Simulation summary

When Co$_{4}$TiGe$_{3}$ in I4/mmm, tetragonal is calculated with mBEEF, the density of states within about 0.2 eV of the Fermi level is 0.260 states/eV per atom, the spin polarisation near the Fermi level is 71.76 % and the largest spin moment on one atom is 1.036 μB.
We ran MACE-MPA-0 (machine-learned potential) on LaAu7O12 in Im-3 (remark: without LO-TO splitting) and found that its top optical phonon is 496 cm⁻¹.
When MnPtNiGa in F-43m (at 8 GPa) is calculated with DFT (PBEsol), the lattice constant a is 5.875 Å, the density is 12.39 g/cm³, the mean distance to the nearest neighbour is 2.544 Å, the shortest distance from Ni to its first shell of neighbours is 2.544 Å, the longest distance from Ni to its first shell of neighbours is 2.544 Å and the change in volume is -3.773 %.
When Rb2Sb2TeSe3 in P1 is calculated with DFT (r2SCAN), the volume is 39.0 Å³ per atom.
We ran PBEsol+DMFT on VMgO$_{3}$ in Cmcm, orthorhombic (ε$_{biax}$ = +2.4% in the (100) plane) and found that its largest lasting moment of a d shell in the paramagnet is 1.018 μB and its largest instantaneous moment of a d shell is 1.588 μB.
When Ir2Ni4Ga2C in P4/mmm is calculated with MACE-MPA-0 (machine-learned potential), the energy of formation is -0.20 eV per atom.
We ran r²SCAN+rVV10 on Pd$_{3}$CaSi$_{2}$ in P6/mmm, hexagonal and found that its density of states within about 0.2 eV of the Fermi level is 0.471 states/eV per atom.
We ran DFT (PBEsol) on zinc-blende BeS (ε$_{biax}$ = -1.5% in the (111) plane) and found that its computed smallest direct gap is 5.264 eV.
We ran DFT (PBEsol) on Au2Ag2SnBi in Cmcm and found that its volume is 20.6 Å³ per atom.
We ran DFT (r2SCAN) on MoMnP$_{2}$ in P6$_{3}$/mmc, hexagonal and found that its net moment is 0.61 μB per atom.
When HgF in I4/mmm, tetragonal (1.5 GPa) is calculated with evGW0@PBEsol, the computed smallest direct gap is 4.062 eV.
We ran DFT (r2SCAN) on CuCo$_{3}$Nb$_{2}$ in R$\bar{3}$m, rhombohedral and found that its lattice constant a is 4.794 Å, its lattice constant c is 11.46 Å, its density is 9.311 g/cm³, its mean distance to the nearest neighbour is 2.488 Å, its shortest distance from Nb to its first shell of neighbours is 2.749 Å and its longest distance from Nb to its first shell of neighbours is 2.920 Å.